First-principles data

Compound	Symmetry	Method	Remark	Result
Ag2CuIn	Pmmm	HSE	-	theoretical E_gap 0.0 eV
Nb3Rh	Pm-3n	LAK	doubtful: it includes the strain energy of another functional's geometry	E_form -0.3 eV atom⁻¹
ZrSnS4	P2/m	r²SCAN	-	theoretical lowest direct bandgap 0.989 eV
ordered MoGe0.5Si1.5	P4mm	HSE	-	frequency of the lowest Γ-point optical mode (negative values denote imaginary frequencies) 170.1 cm^-1